{"formula": "formation of CH4* and Al* from Al(CH3)* and H* on Ru(0001)", "xc": "rev-vdW-DF2", "remark": "this method puts whole depositions too far uphill", "ΔE of reaction with adsorbates at infinite separation [eV]": 0.71}
{"formula": "amorphous SiO2 with 4.1 OH per 100 Å² of surface", "case": "reaction O-H* + AlMe2(OiPr) → O-AlMe(OiPr)* + CH4 (AlMe2(OiPr) = isopropoxodimethylaluminium) at a full inhibitor layer of (dimethylamino)trimethylsilane (bound by SiMe3(NMe2) + H* → SiC3H9* + C2H7N; 2.8 per nm²), less one molecule per cell,, lateral cell area: 1.45 nm²", "xc": "ωB97M-V//r²SCAN+rVV10", "remark": "not checked against measurements; one patch of a glass that a learned potential made; the slab has a lower form", "ΔE_rxn (separated reactants → adsorbed products) [eV]": -2.14}
{"formula": "splitting of adsorbed cyclo[CH(SiI3)CHCHCHCH] into adsorbed Cp and adsorbed SiI3 on the Si-terminated (111) facet of NiSi2", "xc": "optB88-vdW//rev-vdW-DF2", "remark": "not checked against measurements", "ΔE of reaction with adsorbates at infinite separation [eV]": -0.37}
{"formula": "reaction Co(acac)* → Co(CH3C(O)CHC(CH2)O)* + H* on Co/Si-terminated CoSi(100)", "case": "acac: acetylacetonate", "xc": "RPBE//rev-vdW-DF2", "remark": "this method puts whole depositions too far uphill", "ΔE of reaction with adsorbates at infinite separation [eV]": 0.17}